Computed values

Ga7Al3 (C2/m), (110) surface, 15.3 Å film by PET-OMAD-S (machine-learned potential) → surface energy per unit area 0.62 J/m2
MgCd6HgTe8 (Pm, no. 6), Bi incorporated on the Te sublattice (site 7 of 8), 1 in 16 by DFT-HSE06 → computed energy gap between occupied and unoccupied states 0.000 eV